Computed values

When InGaAsCl (R3m) is calculated with DFT (r2SCAN), the direction-averaged hole mass m$_h$ (harmonic mean) is 0.294 mₑ.